Calculated properties

## intermetallic Ti3TaNb2Ru6 (space group P-3m1), neutral Ti_Nb, relative to the pure elements, supercell of 36 atoms
DFT (r2SCAN) results
ΔE_f: -1.35 eV

## MgAl2Se4 (magnesium aluminum selenide) (space group I-4), neutral V_Al (site 1 of 2), relative to the pure elements, supercell of 35 atoms
DFT (LDA) results
remark: doubtful: it includes the strain energy of another functional's geometry
ΔE_f: 5.32 eV

## Sr3Al2SnO9 (strontium aluminum tin oxide) (space group P-3m1), neutral H_i, relative to the pure elements, supercell of 45 atoms
SevenNet-l3i5 (machine-learned potential) results
ΔE_f: -1.59 eV

## Zr3Pd4P4 (zirconium palladium phosphide) (space group Immm), neutral P_i, relative to the pure elements, supercell of 33 atoms
DFT-PBEsol results
remark: doubtful: the cell, or its vacuum, may be too small for this result
ΔE_f: 1.48 eV

## Ti3Ga2N (titanium gallium nitride) (space group P4_132), neutral V_Ga, relative to the pure elements, supercell of 24 atoms
DFT-PBEsol results
ΔE_f: 2.50 eV

## intermetallic SrZn3Ga9 (space group P-1), neutral V_Ga (12-fold site), relative to the pure elements, supercell of 26 atoms
DFT-PBEsol results
remark: doubtful: a label or description may not fit the structure that was computed
ΔE_f: 0.25 eV

## TaW6Al (space group P4/mmm), neutral W-on-Ta antisite, 32-atom cell, from the pure elements
hybrid DFT (HSE06) results
remark: doubtful: it includes the strain energy of another functional's geometry
ΔE_f: 0.19 eV

## ordered Cd0.25Hg0.75S0.5Te0.5 (space group Amm2), neutral V_Hg (site 2 of 2), relative to the pure elements, supercell of 32 atoms
SevenNet-0 (machine-learned potential) results
ΔE_f: 0.78 eV

## Ti10CuSb5 (space group C2), neutral Ti vacancy (15-fold site), 32-atom cell, from the pure elements
DFT (LDA) results
remark: doubtful: it includes the strain energy of another functional's geometry
ΔE_f: 1.99 eV

## Ti5O (titanium oxide) (space group C2/c), neutral V_Ti (site 2 of 3), 36-atom host supercell, Ti-rich regime
DFT (r2SCAN) results
ΔE_f: 2.75 eV

## intermetallic In12GaSn3 (space group P4/mmm), neutral V_In (site 3 of 5), relative to the pure elements, supercell of 32 atoms
DFT (LDA) results
remark: doubtful: it includes the strain energy of another functional's geometry
ΔE_f: 0.42 eV

## Ca3Al3Si2TaO14 (space group P321), neutral V_Ca, relative to the pure elements, supercell of 46 atoms
vdW-DF-cx results
remark: doubtful: it includes the strain energy of another functional's geometry
ΔE_f: 11.25 eV

## AgAsO3 (space group R-3), neutral As_i, relative to the pure elements, supercell of 30 atoms
r²SCAN+D3(BJ)-ATM results
remark: doubtful: it includes the strain energy of another functional's geometry
ΔE_f: 3.04 eV

## intermetallic Mg4Ag2Cu (space group R-3m), neutral V_Mg (13-fold site), relative to the pure elements, supercell of 28 atoms
r²SCAN+SOC results
ΔE_f: 1.21 eV

## Rb2Ti6O13 (rubidium titanium oxide) (space group C2/m), neutral V_Ti (site 2 of 3), relative to the pure elements, supercell of 42 atoms
hybrid DFT (HSE06) results
remark: doubtful: it includes the strain energy of another functional's geometry
ΔE_f: 15.96 eV

## MgHf2O5 (magnesium hafnium oxide) (space group Cmc2_1), neutral Hf_Mg, relative to the pure elements, supercell of 32 atoms
r²SCAN+rVV10 results
ΔE_f: 2.05 eV